r2SCAN + Landauer transport run on substitutional Cu (Si site) at the (110) twin boundary of NiSi in the MnP structure, 2.94 solute atoms per nm² (remark: this method missed its lab check on pure metals' clean boundaries; may not be converged) finished: impurity-induced excess boundary resistance (resistance × area) = 0.36 fΩ m², resistance-area product = 1.53 fΩ m², mean electron reflectance = 48.1 %, Landauer conductance per unit area = 0.3141 ×10¹⁵ S/m²
DFT (PBEsol) run on polar orthorhombic (Pca21) ZrO2 with Sc on 6.25% of the cation sites and compensating vacancies on 1.56% of the O sites, clamped to the polar phase's (001) plane at -2% biaxial strain, in its own lowest orientation, one quasi-random Zr30Sc2O63 cell (remark: not checked against measurements) finished: shortest pseudocubic lattice parameter = 4.949 Å, second-longest pseudocubic lattice parameter = 5.141 Å, largest of the three pseudocubic cell lengths = 5.270 Å
DD-RSH-CAM run on bromellite (beryllia), C_Be finished: nearest-neighbour distance d_NN of C (neighbour: O), charge +2 = 1.40 Å, C displacement from the ideal lattice site, charge state +2 = 0.00 Å, nearest-neighbour distance d_NN of C (neighbour: O), charge +1 = 1.39 Å, C displacement from the ideal lattice site, charge state +1 = 0.31 Å, nearest-neighbour distance d_NN of C (neighbour: O), charge 0 = 1.45 Å, C displacement from the ideal lattice site, charge state 0 = 0.89 Å
transition-state theory on optB88-vdW//r2SCAN+rVV10 run on amorphous Si3N4 with 4.3 NH2 and 4.3 NH per nm², reaction [C5HF6O2]* + MoO2Cl2 → Cl* + [C5HF6O2]MoO2Cl at a full inhibitor layer of hexafluoroacetylacetone (enol) (bound by Hhfac + NH2* → C5HO2F6* + NH3; 1.7 per nm²), 1.16 nm² cell, gas at 10 Pa (remark: not checked against measurements; its edge-sharing tetrahedra may be unusually reactive; one patch of a glass that a learned potential made; the slab has a lower form; with estimated vibrations) finished: log10 of net reaction events per site per second at 250 °C, disregarding competing reactions = -13.1, log10 of net reaction events per site per second at 400 °C, disregarding competing reactions = -10.4, log10 of net reaction events per site per second at 550 °C, disregarding competing reactions = -8.7
CCSD(T)//ωB97X-D3(BJ) run on the gas-phase ion-pair formation e⁻ + SiH(OEt)2 → SiH(OEt)⁻ + OEt⁺ (rearranged) + e⁻ (remark: not checked against measurements) finished: thermochemical threshold at 0 K = 9.29 eV
ωB97X-D3(BJ) run on gaseous WO2(NEtMe)2, name: bis(ethylmethylamido)dioxotungsten finished: stockholder (Hirshfeld) charge on W = 0.78 e, Hirshfeld partial charge on each oxygen atom = -0.39 e, Hirshfeld charge on each ethylmethylamido ligand = -0.01 e
rev-vdW-DF2//r2SCAN+rVV10 run on Mo(NtBu)2(NMe2)2 adsorbed on hydroxylated α-Al2O3(0001), with 15.3 bridging OH per nm², coverage 0.73 per nm², intact (remark: not checked against measurements) finished: adsorption energy (negative if bound) = -0.89 eV
ωB97M-V//ωB97X-D3(BJ) run on the gas-phase dissociation HfCl2(OMe)⁺ → HfCl2 + OCH3⁺ (rearranged) (remark: not checked against measurements) finished: dissociation energy at 0 K = 5.14 eV
HSE06 on r2SCAN+rVV10 geometries run on Ca-doped antipolar orthorhombic Pbca HfO2 with 3.12% Ca on the cation sites and 1.56% charge-compensating O vacancies on the O sites, clamped to the polar phase's (001) plane at -2% biaxial strain, in its own lowest orientation, one quasi-random Hf31CaO63 cell (remark: not checked against measurements) finished: highest occupied level relative to that of the polar Pca2_1 film, aligned at the anions = -0.13 eV, lowest unoccupied level relative to that of the polar Pca21 film, aligned at the anions = 0.14 eV
RPBE//r2SCAN+rVV10 run on F adsorbed on clean InP(110), coverage 1.4 nm⁻², 1.47 nm² cell (remark: r2SCAN+rVV10 missed its lab check on level shifts) finished: vacuum-level shift ΔE_vac from the unmodified surface, with the slab-interior potential as reference = 0.39 eV
r2SCAN meta-GGA run on amorphous In-Ga-Zn-O (In:Ga:Zn = 1:3:6), Ga atom (bonded to 4 O at 1.79 to 1.92 Å), defect-free, quenched sample 2 (remark: such values missed their lab check; a learned potential made the glass) finished: NQCC C_Q for Ga-71 = -21.7 MHz, η (EFG) = 0.88
DFT (PBEsol) run on Si(100)-(2×1), with one OH and one H on each dimer, and every OH on the same side of the row, band of the O-H stretch of OH bonded to Si (one mode per cell) at the reacting site after the step O-H* + HfCl4 → O-HfCl3* + HCl, 1.2 nm² cell (remark: not checked against measurements; the product may have lower forms; rough, from few k-points) finished: IR intensity per cell summed over both in-plane directions = 28 km/mol
DFT (PBEsol) run on boron at a coherent Σ3 (111)[1-10] twin boundary in face-centered cubic iridium, 1.3 solute atoms per nm² (remark: the same calculation in r2SCAN missed its lab check; the solute's site lies off the boundary plane) finished: solute segregation energy from its most stable site in bulk Ir to the most favourable segregation site (negative for exothermic segregation) = 0.01 eV
HSE06 ΔSCF on r2SCAN geometries run on amorphous InGaZnO4 of low density (4.75 g/cm³), Ga atom (neighbours O at 1.84, 1.85 and 1.86 Å; H at 1.54 Å; nearest metal Zn at 2.75 Å; 1.54 Å from the defect) at an O vacancy holding one H (charge -1; as H on metal; the missing O was bonded to 1 In, 1 Ga and 1 Zn; nearest metals In at 1.7 Å, Zn at 1.8 Å, Ga at 2.3 Å, In at 3.7 Å and In at 4.2 Å) (remark: not checked against measurements; a learned potential made the glass; metals trap two of the electrons, and in HSE06 such forms are almost never as stable as charge +1; without the cell's charged background, about 0.2 eV higher per unit of positive charge) finished: Ga 2p binding energy relative to the average for gallium in the defect-free film = -0.64 eV
CCSD(T)//PBE0-D3(BJ) run on gas-phase reaction Al(CH3CH(CH3)O)I2 → Al(CH3)I2 + CH3CHO (remark: not checked against measurements) finished: Δ_rH(298 K) = 166.8 kJ mol⁻¹
ωB97M-V/SMD//B3LYP-D4 with no outer waters run on aqueous conversion of [Zn(C2H8N2)2(H2O)2]²⁺ (octahedral, singlet, ligand bound by 4 amine N) to [Zn(C2H8N2)2]²⁺ (tetrahedral, singlet, ligand bound by 4 amine N), balanced by liquid water; ligand, in any protonation state: ethylenediamine (remark: not checked against measurements) finished: ΔG° at 25 °C = -8.8 kJ mol⁻¹
a collision-limit estimate on ωB97M(2)//PBE0-D3(BJ) with Lindemann falloff run on gas-phase reaction Zn(C2H5)(acac) → Zn(acac) + C2H5, acac: acetylacetonate (remark: not checked against measurements) finished: log k upper limit (base 10, k in s⁻¹) at 300 °C and 100 Pa N2 = -6.8
r2SCAN meta-GGA run on amorphous In-Ga-Zn-O (In:Ga:Zn = 4:2:3), Zn atom (bonded to 4 O at 1.95 to 2.08 Å), defect-free, quenched sample 2 (remark: such values missed their lab check; a learned potential made the glass) finished: ⁶⁷Zn NMR quadrupolar coupling parameter C_Q = -16.5 MHz, η (EFG) = 0.63
r2SCAN + a Boltzmann size-effect model run on tetragonal pentamolybdenum trisilicide, averaged over orientations, single crystal with fully diffuse surfaces (remark: not checked against measurements; its bulk resistivity comes from a calculation that missed its lab check) finished: 295 K resistivity of a square nanowire, 5 nm × 5 nm cross-section = 73.7 μΩ cm, 295 K resistivity of a square nanowire, 10 nm × 10 nm cross-section = 57.4 μΩ cm, 295 K resistivity of a square nanowire, 20 nm × 20 nm cross-section = 49.5 μΩ cm, 295 K resistivity of a square nanowire, 50 nm × 50 nm cross-section = 45.2 μΩ cm
DFT (PBEsol) run on cadmium-doped HfO2 in the polar Pca2_1 phase, Cd on 3.12% of cation sites with compensating V_O on 1.56% of O sites, stress-free, one quasi-random Hf31CdO63 cell, uniform polarization reversal with the polar and spacer layers swapping roles (remark: not checked against measurements) finished: energy difference between the reversed and initial states at fixed dopant positions = 15.7 meV per formula unit, half the switched polarization along c = 51.5 μC/cm²
r2SCAN+rVV10 run on single P atom adsorbed on Mo(110) (remark: this method missed its lab check on barriers) finished: activation energy for adatom hopping along the easiest direction = 0.866 eV
rev-vdW-DF2//r2SCAN+rVV10 run on Ru(0001) surface with a (2×2) quarter-monolayer oxygen overlayer at hcp sites and 7.9 subsequently adsorbed chlorine atoms per nm², reaction Cl(g) → Cl(surface), 1.01 nm² cell (remark: r2SCAN+rVV10 missed its lab check) finished: mean ΔE_rxn from zero up to this coverage = -3.29 eV
RPBE molecular dynamics run on graphite(0001) slab, one impact of a neutral 14 eV Ar atom, incident at 60° from the normal, on a line that passes 1.38 Å from C at the top and 1.31 Å from C at the top, slab at 0 K (remark: not checked against measurements; the slab relaxed to another structure in this functional; one trajectory, not a mean) finished: Ar projectile depth at deepest penetration (from the topmost host atom, positive downward) = -1.92 Å, greatest recoil energy of any of the slab's atoms = 0.63 eV
PBE0-D3(BJ) run on the gas-phase reaction Al(NMe2)3 + NH3 → Al(NH2)(NMe2)2 + HNMe2 (remark: not checked against measurements; the saddle lies below the separated products; the reactants first form a complex; the barrier from the reactants' complex may be much higher) finished: apparent enthalpy barrier of the single step at 298 K, relative to infinitely separated reactants = -38.0 kJ mol⁻¹, activation entropy ΔS‡ at 298 K and 1 bar, elementary step, referenced to the isolated reactants = -140 J/(mol K)
LAK + defect scattering theory run on tetragonal Ru2Al3 intermetallic in I4/mmm, Ti_Al, the 4e Al site (remark: not checked against measurements) finished: orientationally averaged specific residual resistivity (dilute limit) = 12.2 μΩ cm per at.%
rev-vdW-DF2//r2SCAN+rVV10 run on bare Cu(111), reaction [Cl]* + Hf(NMe2)4 → NMe2* + [Cl]Hf(NMe2)3 (Hf(NMe2)4 = tetrakis(dimethylamido)hafnium) at a full inhibitor layer of trichloro(propyl)silane (bound by Si(nPr)Cl3 → SiC3H7Cl2* + Cl*; 2.0 per nm²), 1.48 nm² cell (remark: not checked against measurements; from a constrained structure, not a true saddle) finished: transition-state energy relative to the separated reactants = 0.43 eV, activation barrier relative to the adsorbed state = 1.07 eV
HSE06 hybrid DFT run on Hf on Zr's site in free-standing monolayer 1T-ZrSe2 (remark: such sites, shapes and spins missed their lab check) finished: spin magnetic moment per supercell, charge state +2 = 0.0 Bohr magnetons, d_min(Hf–Se) in charge state +2 = 2.61 Å, q_Bader(Hf), charge state +2 = 2.12 e, spin magnetic moment per supercell, charge state 0 = 0.0 Bohr magnetons, d_min(Hf–Se) in charge state 0 = 2.68 Å, q_Bader(Hf), charge state 0 = 2.14 e
ωB97M-V//r2SCAN+rVV10 run on Si2Cl6 on fluorinated wurtzite ZnO(10-10), surface F density 11.9 × 10¹⁴ cm⁻², coverage 0.75 per nm², intact (remark: not checked against measurements; the surface is metastable, as it has a lower form; at best metastable, as a reacted form is lower in r2SCAN+rVV10) finished: adsorption energy (negative if bound) = -0.76 eV
LAK on r2SCAN geometries run on amorphous oxide of Ga and Zn in the atomic ratio 1:5, O atom (bonded to 4 Zn at 1.89 to 2.06 Å), defect-free, quenched sample 1 (remark: such values missed their lab check; a learned potential made the glass) finished: ¹⁷O quadrupole coupling C_Q (eQV_zz/h) = 4.41 MHz
r2SCAN on HSE06 geometries run on baddeleyite-type hafnium dioxide, O_i-Si_Hf associate, charge -1, spin 1/2, about C1 symmetry, nucleus: O with 3 Hf at 2.00 to 2.14 Å and 1 O at 2.26 Å, 3.64 Å from the atom with the most spin (remark: this charge is never the stable one) finished: nuclear quadrupole coupling constant of ¹⁷O = 2.44 MHz, spin density integrated over the atom's Voronoi cell = 0.041 electrons
PBE0-D3(BJ)/SMD//B3LYP-D4 run on hydrolysis of the Si–Ge bond in the SiGe cluster model Si(OH)3-GeH3 by H2O in aqueous solution, 3 further explicit waters, in pure water, associative path (remark: this method missed its lab check) finished: Gibbs free energy of association of the separated reactants into the reactant complex at 25 °C = 12.6 kJ mol⁻¹, Gibbs free energy of the first intermediate (adduct) relative to the separated reactants at 25 °C = 58.7 kJ mol⁻¹, free energy of the second transition state (Si–Ge bond breaking and hydrogen transfer) with respect to the isolated reactants at 25 °C = 76.4 kJ mol⁻¹, Gibbs energy of the 2nd intermediate with respect to the infinitely separated reactants at 25 °C (bond ruptured, new group attached to the centre) = 47.7 kJ mol⁻¹, relative free energy of the product complex (PC) at 25 °C, with the sum of the isolated reactants set to zero = -70.1 kJ mol⁻¹
r2SCAN+rVV10 run on W(110) (clean surface), reaction [C2H5O]* + Hf(MeCp)2Me(OMe) → Me* + [C2H5O]Hf(MeCp)2(OMe) (Hf(MeCp)2Me(OMe) = methoxo(methyl)bis(methylcyclopentadienyl)hafnium) at a full inhibitor layer of ethanol (bound by EtOH → C2H5O* + ½ H2; 6.7 per nm²), 1.48 nm² cell (remark: not checked against measurements; the separated products may be too high) finished: E(separated products) − E(separated reactants) = 0.03 eV